- tantalum phosphide in #109, +1.6% [110] uniaxial strain, lateral dimensions fixed: DFT (PBEsol) energy difference ΔE with respect to the unstrained lattice 5.837 meV per atom, σ_uniaxial (tensile > 0) 7.402 GPa